DFT results

Crystal & Symmetry & Functional & Optical dielectric constant & Minimum optical phonon frequency at q = 0 [cm^-1] & Highest Γ-point phonon frequency including LO–TO splitting [cm^-1] & Lowest IR-active phonon frequency [cm^-1] & Static birefringence \\
\hline
fergusonite yttrium niobate & C2/c, #15 & DFT-r2SCAN & 4.47 & 131 & 844 & 148 & 1.80 \\